Simulation summary

L12 Fe3Pt(111) slab, 8.5-Å-thick slab; DFT (PBE); spin polarisation near the Fermi level: -61.70 %; largest spin moment on one atom: 2.761 μB
AgW2(11-20) slab (P-3m1, #164), 9.3-Å-thick slab; DFT (r2SCAN); work function: 4.93 eV
ordered Cd0.5Hg0.5S0.5Se0.5 (P3m1, #156), neutral Hg vacancy defect (Vac_Hg), 36-atom supercell; DFT (PBEsol); theoretical widest gap near the Fermi level: 0.400 eV; theoretical gap between filled and empty levels: 0.000 eV
Cu (Fm-3m), (111) surface, 16.5 Å film; DFT (PBE); density of states within about 0.2 eV of the Fermi level: 0.310 states/eV per atom
ordered Cd0.5Hg0.5S0.5Te0.5 (P3m1, #156), neutral S vacancy defect (Vac_S), relative to the pure elements, supercell of 36 atoms; DFT (PBE) (remark: doubtful); formation energy: 1.86 eV
GeSi3C3Sn (R3m); SevenNet-0 (machine-learned potential); formation energy: 0.26 eV per atom
Ag3In (Cmmm), under +0.5% of biaxial strain in the (110) plane; revTPSS; density of states within about 0.4 eV of the Fermi level: 0.287 states/eV per atom
Mg2S3Sn(10-10) slab (P-3m1, #164), 16.4-Å-thick slab; optB86b-vdW; ionization energy: 4.21 eV
BiSbSeTe2 (R3m, #160), 2D slab, 1-layer-thick film; PBE+D3(BJ); mean distance to the nearest neighbour: 3.008 Å; height between the outermost atoms: 7.184 Å; lattice constant a: 4.212 Å
Ir3O8W (R-3, #148), substitutional N impurity at the O site (N_O) (next to 3 Ir), N doping level: 6.25%; DFT (PBEsol); density of states within about 0.4 eV of the Fermi level: 0.252 states/eV per atom
ordered LiGaSi0.5Ge0.5 (P-4m2, #115); vdW-DF-C09; volume: 17.4 Å³ per atom
Ba3O12PbTi4 (I4mm, #107); MACE-MPA-0 (machine-learned potential); highest zone-centre vibration of the computed cell: 768.0 cm⁻¹; energy of mixing from PbTiO3 and BaTiO3 in the P4mm structure: 0.430 meV/atom